DFT results

crystal & system & functional & remark & result \\
\hline
hydroxylated monoclinic HfO2(-111), with 2.3 terminal OH, 2.3 bridging OH and 2.3 H2O per nm² & reaction O-H* + TiCl4 → O-TiCl3* + HCl (first ligand exchange), 1.31 nm² cell & rev-vdW-DF2//r²SCAN+rVV10 & not checked against measurements; includes a rearrangement of the surface; other bonds change too & reactant adsorption energy (negative if bound) -1.73 eV \\
α-cristobalite SiO2(101) with 4.9 single silanols per nm² & band of the O-H stretch of weakly hydrogen-bonded OH bonded to Si (one mode per cell) at the reacting site before the step O-SiMe3* + GaMe3 → O-GaMe2* + SiMe4 (earlier: SiMe3(NMe2) binds at O-H and loses NMe2 as HNMe2), 1.6 nm² cell & r²SCAN+rVV10 & such values missed their lab check in r2SCAN+rVV10 & vibrational frequency in the harmonic approximation 3760 1/cm; harmonic band position after H → D exchange 2739 1/cm \\
hydroxylated α-Al$_2$O$_3$(0001) slab bearing 15.3 bridging OH per square nanometer of surface & band of the bend of OH bonded to two Al (the 3rd highest in wavenumber of 3 such; one mode per cell) at the reacting site after the step O-H* + O-Hf(OH)3* → (O)2Hf(OH)2* + H2O (earlier: HfCl4 binds at O-H and loses Cl as HCl, then H2O replaces the grafted group's Cl with OH, releasing HCl (three times)), cell covering 1.4 square nanometres & DFT-PBEsol & not checked against measurements; the product may have lower forms; less sure, as it couples to atoms that were held; rough, from few k-points & in-plane infrared intensity I$_x$ + I$_y$ per cell 190 km/mol \\
surface reaction Ir(cyclo[CH$_2$CHCHCHCHCH])_ads → Ir_ads + cyclo[CH$_2$CHCHCHCHCH]_ads on Ir(100) & - & harmonic transition-state theory on r²SCAN+rVV10//rev-vdW-DF2 & the same calculation in rev-vdW-DF2 missed its lab check on barriers; an earlier saddle may be higher & decadic logarithm of the forward rate coefficient in s⁻¹ at 200 °C 6.7; decadic logarithm of the forward rate coefficient in s⁻¹ at 300 °C 7.5; decadic logarithm of the forward rate coefficient in s⁻¹ at 400 °C 8.1; base-10 logarithm of the per-site reverse rate constant in s⁻¹ at 300 °C and unit coverages 2.1 \\